When Li2FeC (P6/mmm) is calculated with r²SCAN, the bulk modulus B is 66 GPa.
When ScAlN₂ (P3m1, trigonal) is calculated with r²SCAN+rVV10, the formation energy per atom is -1.75 eV atom⁻¹.
We ran GGA-PBE on Ba2FeTiO6 (I4/mmm) and found that its formation energy per atom is -2.48 eV atom⁻¹.
We ran r²SCAN on WReB₄ (P6̄m2, hexagonal) and found that its density ρ is 12.31 g/cc, its ΔE vs. competing phases is 18 meV per atom, its cohesive energy of the solid is 7.11 eV atom⁻¹ and its D(E_F) is 0.26 per eV per atom.
When Na₃Ni₁₁Co₃O₂₈ (P1, triclinic) is calculated with r²SCAN+rVV10, the volume per atom is 11.5 A^3/atom.
We ran r²SCAN on Li₁₁Sr₂N₅ (Cmmm, orthorhombic) and found that its theoretical energy gap is 0.00 eV.
When FrFeSn₂O₆ (P2/m, monoclinic) is calculated with r²SCAN+U, the volume per atom is 18.8 A^3/atom.
When USiO4 (I41/amd) is calculated with r²SCAN, the density ρ is 7.17 g/cc and the cohesive energy of the solid is 6.93 eV atom⁻¹. In experiments on it, the density is 7.155 g/cm³ (coffinite (zircon type), 298 K, X-ray diffraction).
We ran r²SCAN on rutile NiF₂ and found that its magnetic moment per atom is 0.00 μB/atom.
When Th₄Pd₅Bi (Immm, orthorhombic) is calculated with GGA-PBE, the magnetic moment per atom is 0.00 μB/atom.
We ran r²SCAN on YNiSi₃ (Cmcm, orthorhombic) and found that its formation energy per atom is -0.70 eV atom⁻¹.
When Cs2AgNbSe4 (Fddd) is calculated with r²SCAN+rVV10, the density ρ is 3.25 g/cc, the ΔE vs. competing phases is 171 meV per atom and the cohesive energy of the solid is 3.74 eV atom⁻¹.